Simulation summary

Calculations on Ga on Al's site next to a vacancy of Al in wurtzite AlN [P63mc] (charge 0, spin 3/2, about Cs symmetry, nucleus: Al with 4 N at 1.87 to 1.89 Å, 1.88 Å from the atom with the most spin, mean of 2 alike) with PBEsol on HSE06 geometries (remark: the isotropic part lacks core polarization) yield a ²⁷Al isotropic hyperfine coupling constant of -6.39 MHz and an axial part b of the aluminum-27 hyperfine interaction (A∥ = A_iso + 2b) of 0.41 MHz.

Calculations on Ca on Al's site next to Ga on Al's site in alpha-Al2O3 [R-3c] (charge 0, spin 1/2, about C1 symmetry, nucleus: Al with 6 O at 1.84 to 1.95 Å, 1.95 Å from the atom with the most spin) with PBEsol on HSE06 geometries (remark: the isotropic part lacks core polarization) yield a ²⁷Al isotropic hyperfine coupling constant of -7.99 MHz and an axial part b of the aluminum-27 hyperfine interaction (A∥ = A_iso + 2b) of 1.72 MHz.